Calculated properties

Within DFT (r2SCAN), a sheet of BiSb3O2S4 is found to have a formation energy of -0.64 eV/atom.